Computed values

When a slab model of the (11-20) surface of CoPdNi (about 8 Å thick, with platinum in place of the outermost palladium) is calculated with LDA, the work function is 5.2 eV. When a sheet of HfSTe (P3m1) (2 layers) is calculated with LDA, the work function is 5.0 eV. When the (11-20) CuNiSeTe surface (R3m) (thickness t = 5.5 Å) is calculated with BLYP, the work function is 3.9 eV. Experimentally, TiC (Fm-3m) has a work function of 3.35 eV (thermionic emission). We ran PBE on a (0001) slab of titanium(IV) carbide (TiC) (P63/mmc) (thickness t = 17.2 Å) and found that its work function is 4.1 eV.